{"compound": "Ag₈Rb₇F₂₄", "space_group": "Pm3̄m", "method": "DFT-r2SCAN", "density [g/cm³]": 4.94, "energy above competing phases [meV/atom]": -1, "cohesive energy [eV/atom]": 3.24, "states at Fermi level [per eV per atom]": 0.24}
{"compound": "In₄YLa", "space_group": "Pmma", "method": "DFT-r2SCAN", "density [g/cm³]": 7.01, "energy above competing phases [meV/atom]": 22, "cohesive energy [eV/atom]": 3.55, "states at Fermi level [per eV per atom]": 0.57}
{"compound": "CrIrSi2", "space_group": "P21/c", "system": "no spin", "method": "DFT-r2SCAN", "density [g/cm³]": 9.45, "cohesive energy [eV/atom]": 5.35, "states at Fermi level [per eV per atom]": 0.621}
{"compound": "MgBa₃Te₄", "space_group": "P2₁/m", "method": "DFT-r2SCAN", "density [g/cm³]": 4.98, "energy above competing phases [meV/atom]": 25, "cohesive energy [eV/atom]": 3.94}
{"compound": "Na3MoN3", "space_group": "Pc", "method": "SCAN", "density [g/cm³]": 3.18}
{"compound": "NiLaKN₂", "space_group": "R3̄m", "method": "DFT-r2SCAN", "density [g/cm³]": 4.00, "energy above competing phases [meV/atom]": 274, "cohesive energy [eV/atom]": 4.24}
{"compound": "GaLaCa₂S₅", "space_group": "Pnma", "method": "DFT-r2SCAN", "density [g/cm³]": 3.54, "energy above competing phases [meV/atom]": 73, "cohesive energy [eV/atom]": 4.82}
{"compound": "ordered CuTe₀.₂S₀.₈", "space_group": "P3̄m1", "method": "r2SCAN+rVV10", "density [g/cm³]": 5.30, "energy above competing phases [meV/atom]": 38, "cohesive energy [eV/atom]": 3.76, "states at Fermi level [per eV per atom]": 0.45}